First-principles data

- clean Ni(111), ordered monolayer of the phosphonic acid C11H26NO3P (R-PO(OH)2 → RPO3H* + ½ H2, R = 11-aminoundecyl), surface density 3.85 molecules per nm², 1 in each cell: rev-vdW-DF2 number of gauche defects in the chains 0 per cell, average number of molecule–surface bonds 2 per molecule, average O–Ni bond length (molecule–surface) 1.96 Å
- bare m-ZrO$_{2}$(-111) surface, ordered monolayer of the carboxylic acid C12H24O2 (R-COOH → RCOO* + H*, R = undecyl, H* on a surface anion), surface density 2.25 molecules per nm², 1 in each cell: rev-vdW-DF2 number of gauche defects in the chains 0 per cell, average number of molecule–surface bonds 2 per molecule, average O–Zr bond length (molecule–surface) 2.21 Å
- bare WC(0001), ending in W, ordered monolayer of the carboxylic acid C13H26O2 (R-COOH → RCOO* + ½ H2, R = dodecyl), surface density 3.9 molecules per nm², 2 in each cell: rev-vdW-DF2 (remark: a carboxylate has bent over, and binds through its carbon too) number of gauche defects in the chains 0 per cell, average number of molecule–surface bonds 3.5 per molecule, average O–W bond length (molecule–surface) 2.06 Å, average C–W bond length (molecule–surface) 2.50 Å
- clean h-La$_{2}$O$_{3}$(0001) surface, ordered monolayer of the phosphonic acid C12H27O3P (R-PO(OH)2 → RPO3H* + H*, R = dodecyl, H* on a surface anion), surface density 3.74 molecules per nm², 2 in each cell: rev-vdW-DF2 (remark: protons moved, so the layer isn't quite the equation's product; includes a rearrangement of the surface) number of gauche defects in the chains 0 per cell, average number of molecule–surface bonds 6 per molecule, average O–La bond length (molecule–surface) 2.63 Å
- bare Ag(111), ordered monolayer of the phosphonic acid C10H6F17O3P (R-PO(OH)2 → RPO3* + H2, R = 1H,1H,2H,2H-perfluorodecyl), 3.47 molecules per nm², 1 per cell: rev-vdW-DF2 number of gauche defects in the chains 0 per cell, average number of molecule–surface bonds 6 per molecule, average O–Ag bond length (molecule–surface) 2.36 Å
- clean Ru(0001), ordered monolayer of the carboxylic acid C12H22O2 (R-COOH → RCOO* + ½ H2, R = undec-10-enyl), surface density 5.29 molecules per nm², 1 in each cell: rev-vdW-DF2 number of gauche defects in the chains 0 per cell, average number of molecule–surface bonds 2 per molecule, average O–Ru bond length (molecule–surface) 2.10 Å
- clean Rh(111), ordered monolayer of the phosphonic acid C11H26NO3P (R-PO(OH)2 → RPO3H* + ½ H2, R = 11-aminoundecyl), surface density 3.22 molecules per nm², 1 in each cell: rev-vdW-DF2 number of gauche defects in the chains 0 per cell, average number of molecule–surface bonds 2 per molecule, average O–Rh bond length (molecule–surface) 2.12 Å